{"compound": "one additional S atom incorporated in an amorphous Ta4N5 matrix", "system": "mean value for the set of cells", "method": "r²SCAN", "remark": "not checked against measurements; a most stable site has a host atom moved to another place, and a lower one may have been missed; a site's energy may be too low, if the glass itself settled; a learned potential made the glass", "zero-point correction to the solution energy at the most stable site (from triplet S2 gas) [eV]": 0.04}
{"compound": "one additional F atom incorporated in an amorphous WN matrix", "system": "mean value for the set of cells", "method": "r²SCAN", "remark": "not checked against measurements; a cell of the glass isn't fully settled; a most stable site has a host atom moved to another place, and a lower one may have been missed; a learned potential made the glass", "zero-point correction to the solution energy at the most stable site (from F2 gas) [eV]": 0.03}
{"compound": "one additional Cl atom incorporated in an amorphous Ru80P20 matrix", "system": "mean value for the set of cells", "method": "r²SCAN", "remark": "not checked against measurements; a most stable site has a host atom moved to another place, and a lower one may have been missed; a site's energy may be too low, if the glass itself settled; a learned potential made the glass", "zero-point correction to the solution energy at the most stable site (from Cl2 gas) [eV]": 0.03, "zero-point correction to the activation energy of diffusion [eV]": 0.00}